the gas-phase dissociative electron attachment e⁻ + α-terpinene → C10H15 (SMILES C[C](C)C1=CC=C(C)CC1) + H⁻, parent molecule: 1-isopropyl-4-methyl-1,3-cyclohexadiene; B2GP-PLYP-D3(BJ)//ωB97X-D3(BJ) (remark: not checked against measurements; spin-contaminated); thermochemical threshold energy at 0 K: 2.79 eV
an O vacancy near the interface of amorphous SiO2 on amorphous InGaZnO4, 5.6 Å into the amorphous SiO2 from interface 2, at a site bonded to 2 Si; r2SCAN (remark: one site in one model; one charge is only metastable; not converged with the cell's size; the same calculation in HSE06 missed its lab check); transition level above valence band of amorphous InGaZnO4 (+2/+1): 2.81 eV
bare TiN(100), reaction H2 → H* + H* (dissociative adsorption), 1.16 nm² cell; r2SCAN+rVV10; H-H distance at the transition state (a bond that the reaction breaks): 1.15 Å; lower bound on the transition state's imaginary frequency: 1103 cm-1
the reaction CH3C(CH2)CH3* → CH3C(CH)CH3* + H* on Mo/N-terminated β-Mo2N(001); rev-vdW-DF2 (remark: not checked against measurements); reaction energy (each species adsorbed separately): -0.05 eV
NH2 adsorbed on Si-terminated NbSi2(10-12); optB88-vdW//rev-vdW-DF2 (remark: the same calculation in rev-vdW-DF2 missed its lab check); formation energy (against NH3(g) and H2(g)): -1.29 eV
amorphous InGaZnO4 (cooled at 3 K/ps), O atom (bonded to 1 In, 2 Ga and 1 Zn at 1.84 to 2.34 Å), defect-free, quenched sample 7; r2SCAN (remark: such values missed their lab check; a learned potential made the glass); quadrupole coupling C_Q of ¹⁷O: 4.23 MHz; field-gradient asymmetry η: 0.52
pristine Cu(111), full inhibitor layer of butyl(dimethylamino)dimethylsilane (bound by SiMe2(nBu)(NMe2) → SiC8H20N* + ½ H2), 1.48 nm² cell, 1.3 molecules per nm²; RPBE//r2SCAN+rVV10 (remark: r2SCAN+rVV10 missed its lab check on layers' densities and losses); mean reaction energy per molecule: 2.02 eV; reaction energy of putting back the most weakly held molecule: 2.15 eV
combined attack of HF and H3O⁺ in water that cleaves the Ge–N bond of the oxidized germanium nitride surface model Ge(OH)3-NHGe(OH)3, 3 further explicit waters, etchant at 1 mol/L, its parts already together, associative path; ωB97M-V/SMD//B3LYP-D4 (remark: this method missed its lab check); Gibbs energy of the reactant complex relative to the separated reactants (25 °C): 10.2 kJ/mol; Gibbs energy of the first transition state relative to the separated reactants (Ge-F forms, 25 °C): 12.6 kJ/mol; Gibbs energy of the intermediate relative to the separated reactants (adduct, 25 °C): -32.3 kJ/mol; Gibbs energy of the second transition state relative to the separated reactants (Ge-N breaks, 25 °C): 0.9 kJ/mol; Gibbs energy of the product complex relative to the separated reactants (25 °C): -45.2 kJ/mol